Simulation summary

pristine Ru(0001), reaction HfCp2Cl2 → C10H9Cl2Hf* + H* (by C-H scission; HfCp2Cl2 = dichlorobis(cyclopentadienyl)hafnium) at a full inhibitor layer of acetylacetone (enol) (bound by Hacac → C5H7O2* + ½ H2; 2.5 per nm²), less one molecule per cell,, 1.57 nm² cell / r2SCAN+rVV10 / Bader charge on the reacting Ru atom in the transition state 0.11 e / Bader charge on the reacting C atom in the transition state -0.21 e / Bader charge on the reacting H atom in the transition state -0.01 e